DFT results

crystal  symmetry  theory  bulk modulus [GPa]
Cd4Zn2Se5Te  Cm  Stillinger-Weber (force field)  58
Nb8MnReMo2  C2/m  PET-OMat-S (machine-learned potential)  200
ScPd2Sn  P6_3/mmc  DFT (PBEsol)  134
Tl6SePo2  C2/m  PET-MAD-S 1.6 (machine-learned potential)  13
PdSeO3  C2/m  rVV10  38
RbScGeBr6  P312  PET-MAD-S 1.6+D3(BJ) (machine-learned potential)  14
ordered In3Te0.5Se1.5S2  P1  PET-OMat-S (machine-learned potential)  37
ordered CuInTe0.75Se0.25S  P1  PET-OMat-S+D3(BJ) (machine-learned potential)  59
ordered Sc3Hf0.5Zr0.5O  Cm  MACE-MPA-0 (machine-learned potential)  92
Sb2STe2  R-3m  rVV10  36
YSnSbO6  P-31m  SevenNet-0 (machine-learned potential)  114
Ti6Sn2Pt  P-62m  PET-OMat-S (machine-learned potential)  118
ordered Ba0.2Ca0.8Te  C2/m  PET-OMat-S (machine-learned potential)  35
SrCa2Mg2Ga2  R-3m  PET-OMat-S (machine-learned potential)  28
SrRhAuGa2  P4/nmm  DFT (PBEsol)  90
Pd2Ga2Al  P-3m1  PET-OMat-S (machine-learned potential)  108